First-principles data

| formula | space group | system | functional | average volume per atom [Å³ per atom] |
|---|---|---|---|---|
| Cd2ZnF6 | #71 | under 12 GPa pressure | LDA | 10.9 |
| PdIr3GeSi3 | #6 | - | PBEsol | 14.5 |